At the r2SCAN level, the (10-12) hexagonal Ti<sub>2</sub>CdN surface (space group P6<sub>3</sub>/mmc, No. 194) shows a work function Φ of 3.58 eV.
At the a fit to the RPA's screening (on r²SCAN's bands) level, KSb2Se4 (space group P-1) shows a screening wavenumber of 1.16 Å⁻¹.
At the r²SCAN+rVV10 level, triclinic Sc<sub>2</sub>S<sub>5</sub>O<sub>13</sub> (space group P-1, No. 2) shows a mass per unit volume of 2.96 g/cm^3, an energy above the convex hull of competing phases of 198 meV per atom and a cohesive energy (E<sub>coh</sub>) of 4.86 eV atom⁻¹.
At the r2SCAN level, the (11-20) rhombohedral Y<sub>4</sub>Zn<sub>3</sub>In surface (space group R-3m, No. 166) (remark: on (11−20), with the saddle 0.13 eV below the gas) shows a r²SCAN barrier height E<sub>b</sub> for dissociative chemisorption of gaseous NH<sub>3</sub> of 0.00 eV.
At the r²SCAN+rVV10 level, monoclinic SrEr<sub>2</sub>Se<sub>4</sub> (space group P2/m, No. 10) shows a modulus of elasticity in shear of 31 GPa and an elastic modulus (E) of 75 GPa.
At the r2SCAN level, the (111) L12 CrPd<sub>3</sub> surface shows a surface energy of 1.59 J/m2.
At the r²SCAN+D4 level, rhombohedral AlGeTe (space group R-3m, No. 166) shows a sliding energy barrier of 1.23 meV Å⁻².
At the r2SCAN level, a Cu interstitial in orthorhombic CoB (cobalt monoboride) (space group Pnma, No. 62) (remark: with one B atom pushed out of its site, with the framework broken) shows a binding energy for single-Cu insertion of -5.28 eV.
According to r²SCAN+rVV10, HoGa3 (space group P63/mmc) (remark: 4f moments left out) has a magnetic moment of 0.00 μ_B/atom.
At the r2SCAN level, the (001) tetragonal Ti<sub>4</sub>O<sub>5</sub> surface (space group I4/m, No. 87) shows a work function Φ of 2.01 eV.
According to r2SCAN, the (10-10) hexagonal Ta<sub>3</sub>GeC<sub>2</sub> surface (space group P6<sub>3</sub>/mmc, No. 194) (slab: large) has a r²SCAN adsorption energy of O of -1.38 eV.
According to r2SCAN, the (010) surface of MnFe14Si (space group Cmmm) has a surface energy of 2.38 J/m2.